1. oxygen on a monolayer of Pt on Ru(0001), after 1000 L of O2 at 400 K: r2SCAN (VASP) adsorption energy of the last O atoms -0.43 eV, mean O adsorption energy -0.37 eV
2. titanium (0001) surface with adsorbed O from an O$_2$ exposure of 300 × 10⁻⁶ Torr·s at 600 K: BEEF-vdW (VASP) adsorption energy of the last O atoms -4.21 eV, mean O adsorption energy -5.20 eV